Simulation summary

- underdense amorphous InGaZnO4 of density 4.75 g/cm³, Zn atom (bonded to 4 O; 3.22 Å from the defect) at interstitial H (charge -1; as a hydroxyl; nearest metals Zn at 2.4 Å, In at 2.6 Å, In at 2.6 Å, In at 2.9 Å and Zn at 3.2 Å): LAK on r2SCAN geometries (remark: such values missed their lab check; a learned potential made the glass; it may ionize in a larger cell; metals trap two of the electrons, and in HSE06 such forms are almost never as stable as charge +1; the sign means little, as η is near 1) nuclear quadrupole coupling constant C_Q of ⁶⁷Zn 20.4 MHz